Computed values

Al3InAsSb3 (010) surface (#8), 8.7-Å-thick slab
functional: HSE06
calculated electronic band gap: 1.44 eV

PtCs2IClBr2 (#6)
functional: r2SCAN0
calculated electronic band gap: 3.81 eV

AlGaNP (110) surface (#26), 15.2-Å-thick slab
functional: HSE06
calculated electronic band gap: 1.80 eV

CuSrAsF (101) surface (#129), 11.0-Å-thick slab
functional: MS1
calculated electronic band gap: 0.00 eV

AuTa6Sb (#115)
functional: LAK
calculated electronic band gap: 0.00 eV

In3P2Sb (Cmc21), (110) surface, 4.2 Å film
functional: HSE06
calculated electronic band gap: 2.54 eV

Pt3FeMn4 (#47)
functional: r2SCAN
calculated electronic band gap: 0.00 eV

Ru2IrSi3 (P4/mmm), (110) surface, 10.4 Å film
functional: HSEsol
calculated electronic band gap: 0.00 eV

BeMgSe2 (110) surface (#122), 8.0-Å-thick slab
functional: HSE06
calculated electronic band gap: 4.05 eV

PtCaSiGe2 (100) surface (#107), 17.4-Å-thick slab
functional: r2SCAN
calculated electronic band gap: 0.00 eV

Th4N2Bi2SO (#21)
functional: LAK
calculated electronic band gap: 0.53 eV

Mo3Ti, (010)-oriented slab, ~9 Å thick ({110} of the parent cubic lattice)
functional: HSE06
calculated electronic band gap: 0.00 eV

ordered Ta0.5Nb0.5Zn3 (#123)
functional: HSE06
calculated electronic band gap: 0.00 eV

AgSbTe2 (Fd-3m)
functional: HSE06
calculated electronic band gap: 0.00 eV
experimental value: AgSbTe2 (Fm-3m): band gap = 0.01 eV (very narrow gap, indirect)

pyrite-type GeN2 (110) surface, 5.0-Å-thick slab
functional: LDA
calculated electronic band gap: 0.00 eV

InGa2N3 (Pmn21)
functional: PBEsol
calculated electronic band gap: 0.54 eV

Cu2CaGeSe4 (100) surface (#121), 12.2-Å-thick slab
functional: HSE12s
calculated electronic band gap: 2.01 eV

NbTa3Ru4C6 (#1)
functional: HSEsol
calculated electronic band gap: 0.00 eV

YNiSiN (P4/nmm), (100) surface, 7.2 Å film
functional: r2SCAN
calculated electronic band gap: 0.00 eV

Cs2Pb2STe2 (C2/m)
functional: HSE06
calculated electronic band gap: 1.39 eV

W3Ta5 (110) surface (#123), 6.8-Å-thick slab
functional: r2SCAN
calculated electronic band gap: 0.00 eV

Ag10Te4SeS (#5)
functional: OFR2
calculated electronic band gap: 0.00 eV

CuY3O6 (110) surface (#2), 11.5-Å-thick slab
functional: HISS
calculated electronic band gap: 2.92 eV

TiNbAl6 (C2/m)
functional: WC
calculated electronic band gap: 0.00 eV

γ-zirconium monohydride (#131)
functional: r2SCAN
calculated electronic band gap: 0.00 eV

In2Pt4YCa (#187)
functional: HSE06
calculated electronic band gap: 0.00 eV

GaIn4PAs4 (#8)
functional: HISS
calculated electronic band gap: 0.99 eV

La4In2O (I4/mmm)
functional: HSE03
calculated electronic band gap: 0.00 eV

Pd4AgSn, (100) film, about 8 Å thick (on the ordered crystal's own axes), with Cu for the outermost Pd
functional: TM
calculated electronic band gap: 0.00 eV

Be4Sn4P6BiSb (#1)
functional: HSE06
calculated electronic band gap: 0.82 eV

β-SrCN2 (R-3m), (10-10) surface, 6.8 Å film
functional: r2SCAN
calculated electronic band gap: 2.28 eV

Cd2Sc2AlMg3 (#71)
functional: LDA
calculated electronic band gap: 0.00 eV